Calculated properties

## β-Si3N4(0001) covered with NH2 (6.0 nm⁻²) and NH (6.0 nm⁻²), band of the antisymmetric N-H stretch of weakly hydrogen-bonded NH2 bonded to Si (2 modes per cell) at the reacting site after the step N-MoF5* + N2H4 → N-MoF4(NHNH2)* + HF (earlier: MoF6 binds at N-H and loses F as HF; one surface proton had also moved), 1.5 nm² supercell
PBEsol results
remark: the product may have lower forms
⟨d⟩ of the stretching bonds: 1.022 Å